First-principles data

According to r2SCAN, thoreaulite (Ta₂SnO₆) (biaxial ε∥ = -4.5%, (010) plane) has a harmonic average of the effective mass of holes over crystal directions of 0.998 m0, an E_strain of 36.22 meV atom⁻¹ and a mean biaxial stress (tension positive) of -10.30 GPa.

At the r2SCAN level, Ta₃Nb₂CrC₆ in P3m1, no. 156 shows a D(E) averaged from about 0.4 eV below to about 0.4 eV above EF of 0.305 states/eV per atom, a spin polarisation of the electronic states near the Fermi level of -2.23 % and a largest on-site spin moment of 2.496 μ_B.

According to PBE0, Cd5OTe4 in I-4m2 (-3.6% uniaxial strain along [001]) has a theoretical energy band gap of 1.94 eV.

At the PBEsol level, Ni2Ag2Cu3Al3 in Cm shows a theoretical energy band gap of 0.00 eV.

At the HSE12s level, C₈H₆N₂S₆ in P2₁/c, no. 14 (under 0.5 GPa pressure) shows a theoretical direct band gap of 1.337 eV.

According to rSCAN, MgAu₂F₈ in I422, no. 97 has a theoretical direct band gap of 2.238 eV.

According to r2SCAN, WMoO6 in P4/nmm has a mean atomic volume of 14.1 Å^3/atom.

At the PET-OMat-S (machine-learned potential) level, Co₅Al in P6̄2m, no. 189 shows a GH of 72.75 GPa, a Young's modulus (Voigt–Reuss–Hill average) of 191.4 GPa, an elastic constant C11 of 277.1 GPa, an elastic constant C12 of 152.1 GPa, an elastic constant C13 of 92.32 GPa and an elastic constant C33 of 326.1 GPa.

At the MACE-MPA-0 (machine-learned potential) level, VCu₃ in Pm3̄m, no. 221 (remark: without LO-TO splitting) shows an ω_max(Γ) of 208 cm-1.

According to HSEsol, a sheet of SnMoS4 has a CBM depth below vacuum of 5.89 eV.

According to MACE-MPA-0 (machine-learned potential), Cu₄Al in R3̄m, no. 166 has a mean atomic volume of 12.6 Å^3/atom.

At the PBEsol+DMFT level, Cs₂NiF₄ in I4/mmm, no. 139 shows a largest local d moment surviving at long times in the paramagnet of 1.938 μ_B and a max. d-shell μ_inst of 1.954 μ_B.